1. bare TiN(100) versus amorphous SiO2 with 4.1 OH per nm², initial uptake of tricarbonyl(trimethylenemethane)ruthenium after the inhibitor butyl(dimethylamino)dimethylsilane (100 Pa; a full layer wherever it stays), precursor partial pressure 10 Pa: transition-state theory on optB88-vdW//r²SCAN+rVV10 (no better than guessing on published processes) (remark: r2SCAN+rVV10 missed its lab check on sticking probabilities; first steps on ideal surfaces, not a film's selectivity; one patch of a glass that a learned potential made; the limits are for a further step that takes 1 s or no time; the reference surface relaxed to a lower form; the slab has a lower form; this approach missed its lab check on selectivity; uptake on SiO2 is rough) lower limit of log10 of the uptake rate on TiN(100) over that on SiO2 (150 °C) 13.4, lower limit of log10 of the uptake rate on TiN(100) over that on SiO2 (250 °C) 8.6, lower limit of log10 of the uptake rate on TiN(100) over that on SiO2 (350 °C) 5.3, upper limit of log10 of the uptake rate on TiN(100) over that on SiO2 (150 °C) 19.4, upper limit of log10 of the uptake rate on TiN(100) over that on SiO2 (250 °C) 18.6, upper limit of log10 of the uptake rate on TiN(100) over that on SiO2 (350 °C) 17.6